monoclinic HfO2 (P21/c), F on O's site next to a vacancy of Hf
functional: DFT (r2SCAN)
metastable (2−/3−) charge transition level above the VBM: 0.97 eV